crystal & space group & system & functional & remark & result \\
\hline
PdAu$_2$F$_6$ & P$\bar{1}$ & - & HSE06 + SOC & - & undoped conductivity σ divided by scattering time τ at 900 K 0.00012 ×10¹⁸ per Ω m s \\
BaAl2Te4 & Cccm & holes & HSE06 + SOC & - & Seebeck coefficient S at T = 900 K and doping concentration 1e+18 cm⁻³ 673 μV/K; Seebeck coefficient S at T = 900 K and doping concentration 1e+19 cm⁻³ 475 μV/K; Seebeck coefficient S at T = 900 K and doping concentration 1e+20 cm⁻³ 281 μV/K; Seebeck coefficient S at T = 900 K and doping concentration 1e+21 cm⁻³ 107 μV/K \\
LiFeSiO$_4$ & Pc & - & r2SCAN+U and HSE06 & signs depend on the cell's orientation & piezoelectric stress coefficient e$_{11}$ -0.71 C m⁻²; piezoelectric stress coefficient e$_{12}$ 0.20 C m⁻²; piezoelectric stress coefficient e$_{13}$ 0.24 C m⁻²; piezoelectric stress coefficient e$_{15}$ 0.05 C m⁻²; piezoelectric stress coefficient e$_{24}$ -0.04 C m⁻²; piezoelectric stress coefficient e$_{26}$ 0.17 C m⁻² \\
CdZn2O3 & Cc & at 300 K & r2SCAN & - & lattice contribution to the thermal conductivity 10 W/m·K; lattice contribution to thermal conductivity in the isotopically pure limit 11 W/m·K; lattice thermal conductivity including grain-boundary scattering (100 nm grains) 6.1 W/m·K; lattice thermal diffusivity (D$_{lat}$) 3.9 mm²/s; volumetric specific heat at constant volume 2.59 MJ/(m³ K); heat-capacity-weighted anharmonic linewidth-to-frequency ratio in percent 1.0 \\